Calculated properties

Crystal; Case; Method; Remark; Mean ICOHP of the intact back bonds to Si before the modification (surface Si bonded to 1 H of the added atoms) [eV]; Mean ICOHP of the intact back bonds to Si after the modification (surface Si bonded to 1 H of the added atoms) [eV]
originally adsorbate-free Si(111) in the (2×2) adatom/rest-atom reconstruction, with 1.3 H nm⁻² added by adsorption; simulation cell with a 1.53 nm² cross-section parallel to the surface; r²SCAN+rVV10; from a provisional projection; -5.51; -5.65